Task: estimate the DFT-LDA result for Fe3IrPt3Ni5 [Pmmm].
Answer: density of states within about 0.4 eV of the Fermi level 1.075 states/eV per atom, spin polarisation near the Fermi level -37.19 % and largest spin moment on one atom 2.909 μB

Task: estimate the GGA-PBEsol result for Al4W [Cm] (uniaxial [001] strain of +0.5%).
Answer: density of states within about 0.4 eV of the Fermi level 0.282 states/eV per atom, energy relative to the unstrained cell 0.233 meV/atom and uniaxial stress, positive in tension 1.049 GPa

Q: What does DFT-LDA give for Al2CuTi3 [P2/m]?
A: The density of states within about 0.4 eV of the Fermi level is 0.925 states/eV per atom.

Task: estimate the DFT-LDA result for Fe3Li4MoP4 [Amm2] (biaxial ε_∥ = -1%, (100) plane).
Answer: density of states within about 0.4 eV of the Fermi level 0.593 states/eV per atom, spin polarisation near the Fermi level -24.45 % and largest spin moment on one atom 0.974 μB

Q: What does GGA-PBE give for Hf3VCN3 [Amm2] (spins alternating (001) planes)?
A: The density of states within about 0.4 eV of the Fermi level is 0.381 states/eV per atom, the largest spin moment on one atom is 0.611 μB and the energy relative to the ferromagnetic start is 4.03 meV per V atom.

Q: What does DFT-LDA give for Fe2MnNi7Pt2 [Pmmm]?
A: The density of states within about 0.4 eV of the Fermi level is 0.947 states/eV per atom, the spin polarisation near the Fermi level is -32.01 % and the largest spin moment on one atom is 3.327 μB.

Q: What does DFT-LDA give for Hf2IrSi8Ti5 [Pm]?
A: The density of states within about 0.4 eV of the Fermi level is 0.497 states/eV per atom.

Task: estimate the optB88-vdW result for ZrCo6Si2Ge4 [P-6m2].
Answer: density of states within about 0.4 eV of the Fermi level 0.713 states/eV per atom

Task: estimate the r²SCAN result for C6Si5Ta [P3m1] (biaxial ε_∥ = -0.8%, (11-20) plane).
Answer: density of states within about 0.4 eV of the Fermi level 0.154 states/eV per atom, energy relative to the unstrained cell 2.434 meV/atom and mean in-plane stress, positive in tension -4.379 GPa

Q: What does r²SCAN+rVV10 give for cubic PdSe2 ((010) biaxial strain, ε_∥ = +3%, ε_⊥ = 0)?
A: The density of states within about 0.4 eV of the Fermi level is 0.585 states/eV per atom, the energy relative to the unstrained cell is 19.94 meV/atom and the mean in-plane stress, positive in tension is 4.917 GPa.

Q: What does GGA-PBE give for Li5Nb4O8 [F-43m] (on the lattice of Li5V4O8) (remark: doubtful: a control may not isolate what it is meant to, or may not be quite as described)?
A: The density of states within about 0.4 eV of the Fermi level is 0.375 states/eV per atom.

Q: What does PBE+D3(BJ) give for Mo3NbS8 [Imm2] (uniaxial [100] strain of -2.4%, laterally clamped) (remark: doubtful)?
A: The density of states within about 0.4 eV of the Fermi level is 0.245 states/eV per atom.

Q: What does DFT-LDA give for NbS3Se2Ta2Te3W [P3m1] (biaxial ε_∥ = -3%, (0001) plane)?
A: The density of states within about 0.4 eV of the Fermi level is 0.688 states/eV per atom.

Task: estimate the GGA-PBEsol result for Be2Mn [P6_3/mmc] (biaxial ε_∥ = +0.8%, (0001) plane).
Answer: density of states within about 0.4 eV of the Fermi level 0.642 states/eV per atom, energy relative to the unstrained cell 1.423 meV/atom and mean in-plane stress, positive in tension 3.671 GPa

Task: estimate the DFT-LDA result for AlC2Ta3 MAX phase.
Answer: density of states within about 0.4 eV of the Fermi level 0.210 states/eV per atom

Task: estimate the BLYP result for Nb2MoVO8 [Pm] (+1% uniaxial strain along [100]).
Answer: density of states within about 0.4 eV of the Fermi level 0.518 states/eV per atom, spin polarisation near the Fermi level 18.89 % and largest spin moment on one atom 1.133 μB

Q: What does GFN1-xTB (tight binding) give for NbO8Ti3 [C2/m] ((001) biaxial strain, ε_∥ = -3%, ε_⊥ = 0)?
A: The density of states within about 0.4 eV of the Fermi level is 0.379 states/eV per atom, the energy relative to the unstrained cell is 18.45 meV/atom and the mean in-plane stress, positive in tension is -11.05 GPa.

Q: What does rev-vdW-DF2 give for ζ-Fe2N-type CW2?
A: The density of states within about 0.4 eV of the Fermi level is 0.494 states/eV per atom.

Task: estimate the AM05+U result for Bi3Eu [P4/mmm] (biaxial ε_∥ = -1.5%, (001) plane).
Answer: density of states within about 0.4 eV of the Fermi level 0.518 states/eV per atom and largest spin moment on one atom 6.765 μB

Q: What does PBE+D4 give for InB7N6P2 [Cm] (at 1.5 GPa)?
A: The density of states within about 0.4 eV of the Fermi level is 0.099 states/eV per atom.

Q: What does GGA-PBE give for O4PtW [P2/c] (same cell size and shape as NiWO4)?
A: The density of states within about 0.4 eV of the Fermi level is 0.374 states/eV per atom.

Task: estimate the GGA-PBEsol result for C6Ta5Zr [P-3m1] (biaxial ε_∥ = -1%, (0001) plane).
Answer: density of states within about 0.4 eV of the Fermi level 0.298 states/eV per atom

Q: What does GGA-PBE give for CNNbTi [Cm] ((001) biaxial strain, ε_∥ = +1.5%, ε_⊥ = 0)?
A: The density of states within about 0.4 eV of the Fermi level is 0.359 states/eV per atom.

Task: estimate the GGA-PBEsol result for AlFe2O4 [Imma] (same cell size and shape as V2AlO4).
Answer: density of states within about 0.4 eV of the Fermi level 0.662 states/eV per atom, spin polarisation near the Fermi level -93.34 % and largest spin moment on one atom 3.591 μB